InSc₄GeC₂ [P6̄m2] / HSE12s / mean atomic volume: 18 Å3/atom
AlIn₂N₃ [P3̄m1], at 6 GPa / DFT-PBEsol / frequency of the lowest Γ-point optical mode (negative values denote imaginary frequencies): 119.7 cm-1 / average κL at room temperature: 11.64 W/mK / κ_lat ⊥ c at room temperature: 11.18 W/mK / c-axis κ_lat at room temperature: 12.54 W/mK / average κL at room temperature (isotopically pure): 11.65 W/mK
GaIn₅ [C2/m] / DFT-HSE06 / computed electronic band gap: 0.0 eV
CdAuSn [F-43m] / GAM / computed electronic band gap: 0.0 eV
Al₄P₃As [R3m], at 4 GPa / DFT-HSE06 / computed electronic band gap: 1.9 eV
In₄CuIr [P4/mmm] / PET-OMAD-S (machine-learned potential) / second-order elastic constant C44: 27.25 GPa / Poisson's ratio from the Hill-averaged bulk and shear moduli: 0.350 / polycrystalline P-wave velocity: 3.645 km s⁻¹ / transverse elastic wave velocity in the polycrystal: 1.750 km s⁻¹ / Debye temperature from elastic wave velocities: 213.1 K
Al₂In₂CaBaTe₈ [P422], under biaxial strain of -1% in the (001) plane / DFT-HSE06 / computed electronic band gap: 1.4 eV
Rb3Na3As2 [R-3m] / DFT-HSE06 / computed electronic band gap: 0.6 eV
SnMg₂SiAs₄ [I4̄] / PET-OMAD-S (machine-learned potential) / polycrystalline shear modulus in the Voigt-Reuss-Hill approximation: 22.38 GPa / polycrystalline Young's modulus (Hill): 59.04 GPa / second-order elastic constant C11: 76.33 GPa / second-order elastic constant C12: 44.22 GPa / second-order elastic constant C13: 45.05 GPa / second-order elastic constant C33: 68.80 GPa
GaInPAs [P3m1] / LDA (VWN) (remark: doubtful: the gap is so narrow that the bands may be crossed or inverted) / computed electronic band gap: 0.1 eV
GaBP₂ [P4̄m2] / evGW@r2SCAN / computed lowest direct bandgap: 1.729 eV
Al₃Ni [Cmcm] / DFT-PBEsol / ρ(300 K): 9 uOhm cm [expt.: Al3Ni (Pnma): resistivity 28.8 μΩ cm (298 K, printed as conductivity)]